DFT results

* GeSi3 (P-4m2), Mo interstitial defect (Mo_i), ordered phase of the alloy: DD-RSH-CAM (remark: a lower state may be missing; less sure for a partly filled d or f shell; this method missed its lab check) ε(1+/0) − E_v 0.28 eV, E_c − ε(1+/0) 0.61 eV
* interstitial H in amorphous In-Zn oxide (In:Zn = 1:3), 153-atom sample no. 7: HSE06 (relaxed in HSE06) + transition-state theory with r2SCAN prefactors (remark: a learned potential made the glass; the activation energy is too high, to judge by measurements; the highest saddle's energy is only estimated) log₁₀ D_q (cm² s⁻¹), q = +1, at 100 °C -18.1, log₁₀ D_q (cm² s⁻¹), q = +1, at 200 °C -14.3, log₁₀ D_q (cm² s⁻¹), q = +1, at 300 °C -11.9, log₁₀ D_q (cm² s⁻¹), q = +1, at 400 °C -10.2
* an isolated pair of neutral Ni and Hf atoms, lowest electronic state found, spin-unrestricted: scalar-relativistic r2SCAN ⟨S²⟩ at 0.7 Å 6.00, ⟨S²⟩ at 0.8 Å 2.17, ⟨S²⟩ at 0.9 Å 2.14, ⟨S²⟩ at 1 Å 2.18, ⟨S²⟩ at 1.1 Å 2.23, ⟨S²⟩ at 1.2 Å 2.25
* V_O defect in amorphous In-Zn oxide, In/Zn = 1/1, 162-atom model no. 6, E_F = E_CBM, chemical potential from ½O2: HSE06 (relaxed in HSE06) (remark: a learned potential made the glass; not checked against measurements) formation energy E^f[X^q] of the lowest-energy site, q = +2 1.97 eV, formation energy E^f[X^q] of the lowest-energy site, q = 0 2.31 eV
* the gas-phase reaction Ru(C6H6) + Si(OH)4 → RuH(OSi(OH)3)(C6H6), second reactant: a molecular model of a silanol, in a model with no Si-H; surface modeled: silica: ωB97X-D3(BJ) H–O distance in the product (broken bond) 2.45 angstrom, Mayer bond order of the broken H-O bond in the product 0.00, length of the new ruthenium–hydrogen bond in the reaction product 1.60 angstrom, MBO of the newly formed Ru–H bond in the product 0.92, length of the new ruthenium–oxygen bond in the reaction product 1.96 angstrom, MBO of the newly formed Ru–O bond in the product 0.61
* gaseous GeCl3(OPh), name: trichloro(phenoxy)germane: PBE0-D3(BJ)//ωB97X-D3(BJ) (remark: not checked against measurements) first vertical ionization energy 8.94 eV, adiabatic IP 8.27 eV, vertical EA 0.49 eV, EA_ad 1.87 eV, vertical detachment energy of the anion 3.43 eV
* amorphous ZrO2 on amorphous Al2O3, O atom (bonded to 3 Al at 1.85 to 1.99 Å; 3.4 Å from the defect's centre; 1.6 Å into the amorphous Al2O3 from the interface) at interstitial H (charge +1; 2.2 Å into the amorphous Al2O3 from the interface) in a stack: HSE06 ΔSCF (remark: atoms' shifts narrowly missed their lab check; one small model of the interface; includes a wider rearrangement of the stack) O 1s CLS vs. the same atom with the defect absent 0.09 eV
* Ti2N (P42/mnm), O migration by the interstitial mechanism, in the fastest direction, along [001]: r2SCAN + harmonic transition-state theory (remark: not checked against measurements; one saddle of the network is mostly a move of host atoms, with an assumed prefactor) log10 of the diffusion coefficient in m²/s at 100 °C -13.5, log10 of the diffusion coefficient in m²/s at 400 °C -10.5, log10 of the diffusion coefficient in m²/s at 800 °C -9.1, activation energy for diffusion from the Arrhenius slope at 400 °C 0.50 eV, log10 of the diffusion pre-exponential factor D_0 (m²/s) at 400 °C -6.8
* alpha-Al2O3 (R-3c), interstitial W, charge +1, spin 1/2, about Ci symmetry, nucleus: Al with 6 O at 1.83 to 2.01 Å, 2.86 Å from the atom with the most spin, mean of 2 alike: HSE net spin within the atom's Voronoi cell 0.005 electrons, PAW-sphere s spin population of the atom 0.001 electrons, p-projected spin magnetization within the atom's PAW sphere -0.001 electrons, d-orbital spin population in the atom's PAW sphere 0.002 electrons
* gaseous VCp2, name: bis(cyclopentadienyl)vanadium: ωB97M-V//ωB97X-D3(BJ) first vertical ionization energy 6.73 eV, adiabatic IP 6.70 eV
* Si(100)-(2×1), with one H on each dimer atom, reaction Si-H* + Mo(C6H6)2 → Si-Mo(C6H6)(C6H6·H)*, 1.18 nm² cell, gas at 10 Pa: transition-state theory on r2SCAN+rVV10 (remark: this method missed its lab check on sticking probabilities; a lower path may exist; a structure isn't fully relaxed; with estimated vibrations) log₁₀ of the net reaction rate per surface site (s⁻¹) at 150 °C, side reactions ignored -18.4, log₁₀ of the net reaction rate per surface site (s⁻¹) at 250 °C, side reactions ignored -14.7, log₁₀ of the net reaction rate per surface site (s⁻¹) at 350 °C, side reactions ignored -12.2, log₁₀ of the net reaction rate per surface site (s⁻¹) at 450 °C, side reactions ignored -10.5
* lanthanum platinum germanide LaPtGe (I4_1md), DFT-r2SCAN optimised crystal structure: LAK + Boltzmann transport with a constant mean free path (remark: the same calculation in r2SCAN missed its lab check) n_H(295 K) from the magnitude of the mean Hall coefficient 2.79 ×10²² cm⁻³, Hall mobility at 295 K divided by the mean free path in nm 1.00 cm2/V·s
* acac-release step BH2OC(CH3)(CHC(CH3)(O))* ⟶ acac* + BH2* at the Ru(10-11) surface, acac: acetylacetonate: harmonic transition-state theory on rev-vdW-DF2 (remark: this method missed its lab check on barriers) base-10 logarithm of the forward reaction rate constant in s⁻¹ at 200 °C 4.5, base-10 logarithm of the forward reaction rate constant in s⁻¹ at 300 °C 5.9, base-10 logarithm of the forward reaction rate constant in s⁻¹ at 400 °C 6.9, common logarithm of the rate constant of the back reaction in s⁻¹ per site, at 300 °C and unit coverages 2.3, base-10 logarithm of the reactive sticking coefficient at 300 °C 0.0
* an adatom of Mg on free-standing monolayer 2H-WSe2: HSE (remark: such values missed their lab check) ε(1+/0) − E_v 0.71 eV, E_c − ε(1+/0) 1.37 eV, vacuum-referenced (+1/0) charge transition level -4.77 eV
* the reaction SiH2N(CH3)2* → N(CH3)2* + SiH2* on Ni-terminated δ-Ni2Si(100) (axes b < a < c): harmonic transition-state theory on rev-vdW-DF2 (remark: this method missed its lab check on barriers) base-10 logarithm of the forward reaction rate constant in s⁻¹ at 200 °C -0.5, base-10 logarithm of the forward reaction rate constant in s⁻¹ at 300 °C 1.8, base-10 logarithm of the forward reaction rate constant in s⁻¹ at 400 °C 3.4, common logarithm of the rate constant of the back reaction in s⁻¹ per site, at 300 °C and unit coverages 7.0
* clean Mo(110), reaction [C5H7O2]* + Mo(CO)6 → [C5H7O2]Mo(CO)5* + CO at a full inhibitor layer of acetylacetone (enol) (bound by Hacac → C5H7O2* + ½ H2; 3.3 per nm²), simulation cell cross-section 1.54 nm²: rev-vdW-DF2//r2SCAN+rVV10 (remark: not checked against measurements) energy change of reaction from isolated reactants to adsorbed products 1.25 eV, ΔE, separated reactants → separated products 1.27 eV
* O at the Σ5 (310)[001] symmetric tilt grain boundary of Cu (fcc), interstitial occupancy, solute areal density of 1.24×10¹⁴ cm⁻²: LAK + Landauer transport (remark: the same calculation in r2SCAN missed its lab check on pure metals' clean boundaries) increase in resistance-area product over the clean boundary 0.155 fΩ m², resistance-area product 0.313 fΩ m², ⟨R⟩, average electron reflection probability 26.3 %, Landauer conductance per unit area 0.8414 ×10¹⁵ S/m²
* elementary step CH3CH2CH2CH2* + * → CH3CH2CH2CH* + H* on Mo3Si(110) with Si termination: optB88-vdW//rev-vdW-DF2 (remark: not checked against measurements) ΔE_rxn (species adsorbed separately) 0.82 eV
* gaseous Ru(OMe)3⁻, triplet, anion of: trimethoxoruthenium: r2SCAN-D4//ωB97X-D3(BJ) (remark: a ground state's spin is unsure) ΔE(triplet → singlet) excluding zero-point energy 0.13 eV, electronic energy of the S = 2 state relative to the S = 1 state 0.26 eV
* dissociative electron ionisation of an isolated RuH2(PF3)2 molecule into RuH(PF3)2⁺, atomic hydrogen and 2 outgoing electrons: r2SCAN-D4//ωB97X-D3(BJ) (remark: not checked against measurements) 0 K thermochemical threshold energy 9.98 eV
* the reaction Al(N(CH3)2)(C2H5)2* → Al(C2H5)2* + N(CH3)2* on Al-terminated Al3Ta(110): rev-vdW-DF2 TS Al···N distance (bond cleavage) 2.96 angstrom, magnitude of the imaginary frequency at the transition state in the rigid-slab approximation 176 cm^-1, Q_ads^TS (Bader, net) -1.14 e, ZPE difference between transition state and initial state -0.05 eV
* inward migration of C at the IrSi(011) surface with Si termination, axes b < a < c, 1.3 C atoms/nm², from its most stable site on the surface to that up to 2.15 Å deep: rev-vdW-DF2 (remark: not checked against measurements) effective barrier for the overall process, ZPE not included 1.40 eV, ΔZPE‡ -0.03 eV, pre-exp. factor (300 °C) 7.1e+12 s⁻¹
* gaseous CF2I, name: difluoroiodomethyl radical: binary-encounter-Bethe (BEB) theory on Hartree-Fock orbitals with an ωB97M-V threshold (remark: not checked against measurements) Maxwellian electron-impact ionization rate coefficient at T_e = 2 eV 2.6e-16 m³/s, Maxwellian electron-impact ionization rate coefficient at T_e = 3 eV 2e-15 m³/s, Maxwellian electron-impact ionization rate coefficient at T_e = 5 eV 1.2e-14 m³/s, Maxwellian electron-impact ionization rate coefficient at T_e = 10 eV 5.6e-14 m³/s
* alpha-quartz SiO2 (P3221), interstitial H, net spin 1 μB at charge 0 and 0 μB at charge -1: HSE06 + one-dimensional multiphonon theory (remark: one charge is never the lowest (negative U); one vibration describes it poorly; near or past the s-wave limit, so it only shows fast capture; depends on where the coupling is taken; such values missed their lab check badly, and real capture can be far faster) direct multiphonon electron capture cross-section at room temperature, charge state 0 7.8e-14 cm², direct multiphonon electron capture cross-section at 150 K, charge state 0 9.6e-14 cm², direct multiphonon electron capture cross-section at 450 K, charge state 0 7.4e-14 cm², direct multiphonon electron capture coefficient at room temperature for the defect in charge state 0 1.3e-06 cm³/s, E_σ for electron capture near 300 K, initial charge state q = 0 -0.01 eV